Relaxed structures from a DFT study of Al on Hf's site in a stack of monoclinic HfO2(010) between Mo(110) electrodes

They can include metastable forms and reference structures, such as a clean host or a free molecule. Learned potentials proposed many of the starting structures, and made any amorphous part.

A periodic cell (AlHf55Mo75O112), relaxed in HSE06:
243
Lattice="10.59 0 0 -1.6816 10.0883 0 0.6864 0.2743 29.7696" pbc="T T T"
Mo 3.663 1.592 0.034
Mo 6.49 2.205 0.01
Mo 9.136 2.852 0.078
Mo 1.256 3.562 0.087
Mo 6.816 7.614 0.057
Mo 1.678 8.872 0.12
Mo 9.011 0.192 0.2
Mo 6.689 4.983 0.192
Mo 1.382 6.308 0.171
Mo 4.963 0.555 2.158
Mo 7.61 1.209 2.184
Mo 2.471 2.558 2.218
Mo 5.169 3.234 2.168
Mo 7.926 3.933 2.186
Mo -0.024 4.561 2.219
Mo 2.742 5.268 2.178
Mo 5.406 5.908 2.191
Mo 8.167 6.656 2.228
Mo 0.256 7.222 2.227
Mo 3.032 7.953 2.172
Mo 5.713 8.624 2.191
Mo 8.444 9.317 2.223
Mo 0.551 9.96 2.199
Mo -0.196 1.887 2.259
Mo 8.874 0.201 4.429
Mo 1.003 0.879 4.403
Mo 3.711 1.558 4.385
Mo 6.429 2.234 4.381
Mo 9.118 2.89 4.419
Mo 1.258 3.571 4.403
Mo 3.962 4.245 4.376
Mo 6.669 4.922 4.405
Mo 9.385 5.571 4.431
Mo 1.51 6.239 4.386
Mo 4.229 6.937 4.39
Mo 6.943 7.603 4.381
Mo -0.937 8.288 4.449
Mo 1.775 8.946 4.367
Mo 4.479 9.623 4.409
Mo 2.978 7.909 6.542
Mo 4.96 0.511 6.582
Mo 7.658 1.214 6.592
Mo 10.365 1.868 6.63
Mo 2.526 2.571 6.572
Mo 5.209 3.224 6.593
Mo 7.915 3.903 6.63
Mo 0.032 4.579 6.605
Mo 2.74 5.244 6.569
Mo 5.477 5.934 6.602
Mo 0.307 7.282 6.592
Mo 5.699 8.604 6.636
Mo 8.423 9.286 6.634
Mo 0.572 9.986 6.631
Mo 8.143 6.576 6.67
Mo 4.029 7.001 8.639
Mo 1.165 0.845 8.716
Mo 6.358 2.216 8.677
Mo 9.192 2.809 8.713
Mo 1.404 3.492 8.714
Mo 9.525 5.566 8.722
Mo -0.899 8.248 8.747
Mo 1.795 8.886 8.705
Mo 8.781 0.15 8.777
Mo 3.932 4.309 8.763
Mo 7.055 7.588 8.848
Mo 4.542 9.653 8.771
Mo 3.824 1.645 8.86
Mo 6.454 4.977 8.854
Mo 1.416 6.135 8.912
O 9.386 4.181 10.332
O 3.556 8.49 10.327
O 0.404 9.179 10.302
O 6.781 3.453 10.369
O 9.08 1.448 10.48
O 6.816 6.201 10.579
O 3.632 1.335 10.81
O 1.428 6.484 10.92
Hf 5.194 7.346 11.167
Hf 0.015 2.647 11.307
Hf 5.219 2.494 11.417
Hf -0.333 7.414 11.389
Hf 7.91 4.7 11.73
Hf 2.65 5.009 11.661
Hf 7.392 9.945 11.82
Hf 2.113 9.668 11.867
O 5.51 0.712 12.345
O 0.217 0.865 12.313
O 4.415 5.918 12.315
O 9.618 5.845 12.409
O 1.328 3.592 12.605
O 5.951 8.542 12.646
O 9.252 3.4 12.839
O 3.959 3.488 12.78
O 0.675 8.426 12.85
O 8.613 8.508 12.777
O 6.585 3.474 12.861
O 8.094 0.863 13.237
O 7.099 5.912 13.194
O 2.843 0.809 13.256
O 3.111 8.523 13.319
O 1.894 5.904 13.355
Hf 0.146 4.886 13.897
Hf 5.384 4.896 13.902
Hf -0.542 9.85 13.887
Hf 4.641 9.839 13.976
Hf 2.753 2.57 14.308
Al 1.821 7.48 14.319
Hf 7.299 7.613 14.301
Hf 8.014 2.591 14.356
O 1.018 1.549 14.918
O 0.176 6.609 14.945
O 5.477 6.641 14.943
O 6.29 1.573 14.972
O 4.144 4.003 15.337
O 8.742 9.02 15.342
O 1.509 3.97 15.396
O 9.46 3.986 15.356
O 0.841 8.956 15.394
O 6.127 9.002 15.371
O 6.793 4.02 15.464
O 3.605 9.276 15.67
O 3.648 1.584 15.832
O 8.962 1.558 15.832
O 8.154 6.594 15.8
O 2.782 6.734 15.779
Hf 0.117 2.604 16.462
Hf 5.38 2.615 16.502
Hf -0.654 7.646 16.463
Hf 4.57 7.671 16.458
Hf 8.119 4.867 16.913
Hf 2.797 4.957 16.854
Hf 2.033 9.876 16.888
Hf 7.313 9.898 16.905
O 10.731 0.861 17.539
O 4.541 5.921 17.546
O 9.876 5.902 17.559
O 5.379 0.957 17.677
O 1.396 3.506 17.925
O 5.866 8.547 17.938
O 4.025 3.531 18.018
O 6.69 3.49 17.973
O 9.343 3.476 18.016
O 0.582 8.528 17.953
O 8.519 8.521 18.019
O 3.222 8.535 18.112
O 2.775 0.867 18.42
O 8.074 0.861 18.413
O 1.928 5.929 18.421
O 7.204 5.924 18.402
Hf 0.191 4.873 19.062
Hf 5.459 4.884 19.058
Hf -0.636 9.92 19.053
Hf 4.636 9.92 19.074
Hf 2.775 2.607 19.48
Hf 8.068 2.605 19.497
Hf 1.933 7.657 19.527
Hf 7.22 7.657 19.491
O 1.026 1.581 20.127
O 5.458 6.624 20.149
O 6.354 1.555 20.205
O 0.175 6.618 20.153
O 9.495 3.997 20.528
O 8.655 9.034 20.526
O 1.565 4.001 20.63
O 4.211 3.995 20.563
O 6.849 4.003 20.627
O 0.711 9.041 20.64
O 3.367 9.045 20.598
O 6.009 9.024 20.648
O 3.673 1.584 21.038
O 8.993 1.566 21.002
O 8.113 6.61 21.016
O 2.825 6.611 21.058
Hf 0.148 2.619 21.65
Hf 5.442 2.614 21.666
Hf 4.58 7.641 21.69
Hf -0.729 7.658 21.656
Hf 2.868 4.865 22.12
Hf 8.141 4.862 22.088
Hf 2.005 9.913 22.101
Hf 7.296 9.912 22.072
O 10.755 0.847 22.702
O 9.904 5.892 22.717
O 5.434 0.878 22.775
O 4.633 5.884 22.763
O 6.752 3.47 23.147
O 9.385 3.456 23.147
O 1.467 3.499 23.152
O 0.546 8.536 23.16
O 5.828 8.515 23.196
O 8.479 8.509 23.187
O 4.106 3.488 23.28
O 3.191 8.527 23.258
O 8.094 0.814 23.616
O 2.863 0.812 23.69
O 2.004 5.913 23.69
O 7.274 5.901 23.672
Hf 0.207 4.898 24.231
Hf -0.705 9.917 24.249
Hf 5.539 4.85 24.298
Hf 4.596 9.922 24.276
Hf 2.851 2.576 24.699
Hf 8.178 2.571 24.661
Hf 1.858 7.679 24.722
Hf 7.188 7.675 24.7
O 1.088 1.609 25.199
O 0.11 6.656 25.283
O 6.445 1.516 25.396
O 5.426 6.603 25.384
O 9.547 3.999 25.593
O 8.538 9.066 25.671
O 6.951 3.904 25.8
O 3.251 9.056 25.799
O 1.644 3.925 25.945
O 4.33 4.04 25.866
O 0.578 9.001 25.899
O 5.887 8.995 25.923
O 9.246 1.499 26.125
O 3.912 1.67 26.252
O 2.726 6.649 26.332
O 8.019 6.684 26.308
Hf 4.464 7.662 26.829
Hf 0.352 2.555 26.916
Hf 9.743 7.691 26.878
Hf 5.712 2.588 26.999
Hf 8.309 4.835 27.178
Hf 2.984 4.866 27.222
Hf 6.996 10.072 27.254
Hf 1.586 10.161 27.258
O 1.531 1.033 27.643
O 10.041 5.838 27.667
O 7.187 1.301 27.962
O 9.372 3.279 27.958
O 4.543 5.99 28.1
O 6.689 4.081 28.32
O 8.519 9.082 28.363
O 4.957 0.284 28.462
Mo 10.067 6.028 29.636
Mo 5.028 9.97 29.595
Mo 1.728 1.278 29.664
Mo 4.564 4.47 29.704
Mo -0.297 8.55 29.728
Mo 5.006 7.277 29.762

A periodic cell (AlHf55Mo75O112), relaxed in HSE06:
243
Lattice="10.59 0 0 -1.6816 10.0883 0 0.6864 0.2743 29.7696" pbc="T T T"
Mo 3.649 1.627 0.03
Mo 6.473 2.236 0.016
Mo 9.129 2.876 0.081
Mo 1.248 3.581 0.086
Mo 6.8 7.641 0.059
Mo 1.668 8.901 0.123
Mo 8.997 0.216 0.204
Mo 6.677 5.013 0.183
Mo 1.363 6.342 0.175
Mo 4.948 0.588 2.159
Mo 7.596 1.243 2.186
Mo 2.453 2.59 2.22
Mo 5.155 3.271 2.171
Mo 7.909 3.966 2.19
Mo -0.043 4.601 2.221
Mo 2.723 5.302 2.182
Mo 5.396 5.943 2.196
Mo 8.148 6.69 2.236
Mo 0.238 7.257 2.232
Mo 3.016 7.985 2.177
Mo 5.697 8.657 2.196
Mo 8.427 9.35 2.224
Mo 0.534 9.993 2.204
Mo -0.212 1.923 2.26
Mo 8.861 0.247 4.431
Mo 0.979 0.912 4.406
Mo 3.695 1.595 4.385
Mo 6.412 2.276 4.38
Mo 9.101 2.94 4.415
Mo 1.237 3.608 4.41
Mo 3.946 4.288 4.373
Mo 6.657 4.969 4.416
Mo 9.367 5.612 4.439
Mo 1.488 6.279 4.394
Mo 4.212 6.977 4.391
Mo 6.929 7.64 4.387
Mo 1.758 8.981 4.37
Mo 4.463 9.661 4.411
Mo -0.962 8.32 4.462
Mo 2.955 7.95 6.546
Mo 4.929 0.555 6.573
Mo 7.649 1.268 6.578
Mo 10.347 1.908 6.644
Mo 2.514 2.624 6.559
Mo 5.193 3.272 6.59
Mo 7.907 3.953 6.641
Mo 0.012 4.629 6.617
Mo 2.717 5.288 6.566
Mo 5.458 5.976 6.607
Mo 0.278 7.327 6.61
Mo 5.685 8.656 6.631
Mo 0.543 10.024 6.624
Mo 8.119 6.633 6.722
Mo 8.383 9.308 6.651
Mo 1.082 0.925 8.646
Mo 4.04 7.027 8.636
Mo 6.349 2.258 8.65
Mo 9.161 2.863 8.729
Mo 1.391 3.566 8.717
Mo 1.748 8.934 8.702
Mo 4.551 9.712 8.729
Mo 8.75 0.195 8.796
Mo 3.785 1.665 8.843
Mo 3.915 4.353 8.76
Mo 9.517 5.616 8.76
Mo -0.894 8.318 8.82
Mo 6.395 5.045 8.909
Mo 1.417 6.158 8.933
Mo 7.001 7.623 8.92
O 3.468 8.564 10.143
O 6.813 3.496 10.333
O 9.408 4.2 10.342
O 9.104 1.452 10.498
O 0.551 9.111 10.465
O 6.703 6.276 10.662
O 3.656 1.359 10.791
O 1.527 6.481 10.942
Hf 0.019 2.644 11.311
Hf 4.965 7.515 11.329
Hf 5.242 2.55 11.386
Hf -0.215 7.411 11.46
Hf 7.901 4.796 11.684
Hf 2.663 4.963 11.685
Hf 2.183 9.694 11.836
Hf 7.533 9.896 11.782
O 0.302 0.855 12.301
O 4.44 5.861 12.314
O 5.524 0.832 12.375
O 9.663 5.819 12.404
O 1.356 3.539 12.628
O 3.615 8.469 12.749
O 6.18 8.511 12.657
O 9.288 3.398 12.839
O 3.972 3.468 12.789
O 6.616 3.499 12.822
O 8.797 8.481 12.788
O 0.907 8.355 12.987
O 8.171 0.846 13.198
O 2.901 0.765 13.278
O 7.187 5.873 13.28
O 1.871 5.856 13.397
Hf 0.118 4.802 13.886
Hf 5.416 4.879 13.902
Hf -0.472 9.814 13.906
Hf 4.757 9.834 13.876
Hf 2.774 2.551 14.3
Hf 8.036 2.576 14.323
Hf 7.343 7.601 14.314
Al 1.633 7.324 14.46
O 1.047 1.501 14.927
O 6.332 1.542 14.947
O 5.471 6.646 14.905
O 0.076 6.52 14.99
O 4.16 3.973 15.33
O 8.741 8.996 15.344
O 1.515 3.923 15.406
O 9.458 3.948 15.365
O 6.123 8.994 15.374
O 3.515 9.165 15.431
O 6.802 3.989 15.457
O 0.804 8.866 15.452
O 8.977 1.532 15.819
O 3.669 1.554 15.825
O 2.742 6.684 15.792
O 8.109 6.585 15.874
Hf 4.553 7.664 16.409
Hf 0.129 2.564 16.465
Hf 5.411 2.578 16.468
Hf -0.703 7.618 16.525
Hf 8.12 4.826 16.921
Hf 2.81 4.902 16.862
Hf 2.051 9.847 16.861
Hf 7.313 9.881 16.897
O 10.747 0.825 17.537
O 4.557 5.898 17.504
O 5.432 0.877 17.591
O 9.868 5.867 17.588
O 1.412 3.473 17.931
O 5.862 8.516 17.914
O 9.359 3.435 18.02
O 4.046 3.492 18.01
O 6.699 3.456 17.96
O 0.582 8.497 17.977
O 3.227 8.511 18.05
O 8.518 8.496 18.026
O 2.805 0.834 18.407
O 8.09 0.83 18.417
O 1.946 5.893 18.426
O 7.211 5.883 18.42
Hf 5.461 4.864 19.041
Hf 0.205 4.84 19.074
Hf -0.623 9.899 19.062
Hf 4.65 9.888 19.058
Hf 2.789 2.579 19.477
Hf 8.075 2.579 19.496
Hf 1.938 7.633 19.514
Hf 7.218 7.626 19.492
O 1.04 1.558 20.125
O 5.45 6.603 20.133
O 6.343 1.535 20.173
O 0.191 6.594 20.155
O 9.503 3.975 20.529
O 8.662 9.012 20.523
O 1.575 3.974 20.63
O 4.216 3.975 20.553
O 6.854 3.976 20.62
O 0.718 9.02 20.642
O 3.369 9.016 20.562
O 6.012 9.001 20.638
O 8.995 1.545 21.001
O 3.681 1.562 21.034
O 8.116 6.591 21.014
O 2.827 6.593 21.055
Hf 0.155 2.599 21.654
Hf 5.45 2.596 21.657
Hf -0.721 7.639 21.656
Hf 4.58 7.621 21.685
Hf 2.875 4.848 22.118
Hf 8.146 4.841 22.088
Hf 2.012 9.894 22.098
Hf 7.301 9.889 22.071
O 10.761 0.827 22.698
O 9.909 5.874 22.715
O 5.449 0.856 22.758
O 4.642 5.867 22.753
O 9.392 3.437 23.144
O 1.473 3.485 23.149
O 6.758 3.453 23.139
O 0.552 8.521 23.159
O 3.198 8.511 23.243
O 5.834 8.501 23.187
O 8.486 8.491 23.182
O 4.115 3.47 23.274
O 8.104 0.798 23.615
O 2.873 0.8 23.682
O 2.012 5.9 23.686
O 7.281 5.886 23.668
Hf 0.216 4.887 24.232
Hf -0.697 9.904 24.25
Hf 5.547 4.835 24.297
Hf 4.605 9.91 24.272
Hf 2.858 2.564 24.698
Hf 8.184 2.557 24.662
Hf 1.865 7.667 24.721
Hf 7.196 7.662 24.698
O 1.096 1.597 25.195
O 0.117 6.647 25.282
O 6.451 1.504 25.395
O 5.432 6.591 25.376
O 9.553 3.991 25.588
O 8.547 9.057 25.662
O 6.957 3.894 25.792
O 3.261 9.044 25.785
O 1.649 3.918 25.938
O 4.334 4.034 25.864
O 0.587 8.994 25.897
O 5.895 8.985 25.917
O 9.251 1.493 26.127
O 3.916 1.663 26.248
O 2.73 6.64 26.329
O 8.024 6.679 26.304
Hf 4.469 7.653 26.821
Hf 0.36 2.55 26.915
Hf 9.746 7.692 26.879
Hf 5.716 2.586 27.001
Hf 8.319 4.83 27.172
Hf 2.987 4.858 27.225
Hf 6.983 10.074 27.26
Hf 1.581 10.16 27.264
O 1.528 1.027 27.643
O 10.043 5.845 27.672
O 7.189 1.315 27.966
O 9.386 3.283 27.956
O 4.541 5.995 28.103
O 6.703 4.093 28.306
O 8.508 9.102 28.363
O 4.95 0.315 28.466
Mo 10.048 6.049 29.644
Mo 5.015 9.997 29.602
Mo 1.721 1.305 29.663
Mo 4.542 4.505 29.72
Mo -0.312 8.572 29.728
Mo 4.994 7.308 29.757
